Calculated properties

When the Ta-Nb compound TaNb3 (Fm-3m) is calculated with PET-OMat-S (machine-learned potential), the isotropic shear modulus μ (Hill approximation) is 10.82 GPa, the Young's modulus E in the Hill approximation is 31.80 GPa, the second-order elastic constant C11 is 221.1 GPa, the second-order elastic constant C12 is 147.7 GPa, the second-order elastic constant C44 is 3.21 GPa and the Voigt-Reuss-Hill Poisson ratio ν_VRH is 0.469.
When Al3P2As (P3m1) is calculated with SevenNet-l3i5 (machine-learned potential), the isotropic shear modulus μ (Hill approximation) is 37.90 GPa, the Young's modulus E in the Hill approximation is 98.28 GPa, the second-order elastic constant C11 is 142.6 GPa, the second-order elastic constant C12 is 57.42 GPa, the second-order elastic constant C13 is 44.67 GPa and the second-order elastic constant C33 is 146.9 GPa.
When Al2PAs (P-4m2) is calculated with GFN1-xTB (tight binding), the isotropic shear modulus μ (Hill approximation) is 33.45 GPa, the Young's modulus E in the Hill approximation is 86.39 GPa, the second-order elastic constant C11 is 122.2 GPa, the second-order elastic constant C12 is 31.48 GPa, the second-order elastic constant C13 is 54.08 GPa and the second-order elastic constant C33 is 97.66 GPa.
When Fe5Co4Ni (P4/mmm) is calculated with EAM (force field), the isotropic shear modulus μ (Hill approximation) is 62.71 GPa, the Young's modulus E in the Hill approximation is 168.0 GPa, the second-order elastic constant C11 is 203.1 GPa, the second-order elastic constant C12 is 160.1 GPa, the second-order elastic constant C13 is 160.1 GPa and the second-order elastic constant C33 is 202.9 GPa.
We ran SevenNet-l3i5 (machine-learned potential) on Ge2BiSbTe5 (P1) (P1 order with 67% unlike pairs) and found that its isotropic shear modulus μ (Hill approximation) is 11.72 GPa, its Young's modulus E in the Hill approximation is 29.97 GPa, its highest zone-center phonon frequency of the computed cell is 163.6 cm-1 and its relative energy E_rel (reference: Cm ordering) is 1.370 meV per atom.
When barium zirconium hafnium oxide (Ba3ZrHf2O9) (P4/mmm) is calculated with DFT-LDA, the isotropic shear modulus μ (Hill approximation) is 110.6 GPa, the Young's modulus E in the Hill approximation is 276.2 GPa, the second-order elastic constant C11 is 371.3 GPa, the second-order elastic constant C12 is 88.70 GPa and the second-order elastic constant C13 is 88.77 GPa.
When rocksalt ScN (Fm-3m) is calculated with SevenNet-l3i5 (machine-learned potential), the isotropic shear modulus μ (Hill approximation) is 140.6 GPa, the Young's modulus E in the Hill approximation is 341.6 GPa, the second-order elastic constant C11 is 376.6 GPa, the second-order elastic constant C12 is 110.7 GPa, the second-order elastic constant C44 is 146.0 GPa and the Voigt-Reuss-Hill Poisson ratio ν_VRH is 0.214.
We ran PET-OMat-S (machine-learned potential) on Pb3SeTe2 (P-6m2) (on the lattice of Ca3SeTe2) and found that its isotropic shear modulus μ (Hill approximation) is 16.36 GPa, its Young's modulus E in the Hill approximation is 44.74 GPa, its second-order elastic constant C11 is 62.48 GPa, its second-order elastic constant C12 is 47.41 GPa, its second-order elastic constant C13 is 51.90 GPa and its second-order elastic constant C33 is 91.95 GPa.
When CsAuC2N2 (R-3) is calculated with SevenNet-0 (machine-learned potential), the isotropic shear modulus μ (Hill approximation) is 4.49 GPa, the Young's modulus E in the Hill approximation is 11.94 GPa, the second-order elastic constant C11 is 17.23 GPa, the second-order elastic constant C12 is 6.84 GPa, the second-order elastic constant C13 is 8.56 GPa and the second-order elastic constant C33 is 25.94 GPa.
When Hg4Zn4S5Se3 (Cm) is calculated with Stillinger-Weber (force field), the isotropic shear modulus μ (Hill approximation) is 25.70 GPa, the Young's modulus E in the Hill approximation is 68.58 GPa, the Voigt-Reuss-Hill Poisson ratio ν_VRH is 0.334, the longitudinal wave velocity of the polycrystalline aggregate is 4.000 km/s, the transverse elastic wave velocity in the polycrystal is 1.997 km/s and the Debye temperature from elastic wave velocities is 232.8 K.
We ran GGA-PBE on the Ru-Co-Al compound Ru2CoAl3 (Pmmm) and found that its isotropic shear modulus μ (Hill approximation) is 107.8 GPa and its Young's modulus E in the Hill approximation is 272.8 GPa.
We ran GGA-PBE on indium gallium aluminum arsenide (InGaAlAs3) (P3m1) and found that its isotropic shear modulus μ (Hill approximation) is 32.72 GPa, its Young's modulus E in the Hill approximation is 82.39 GPa, its second-order elastic constant C11 is 105.3 GPa, its second-order elastic constant C12 is 36.02 GPa, its second-order elastic constant C13 is 28.61 GPa and its second-order elastic constant C33 is 115.5 GPa.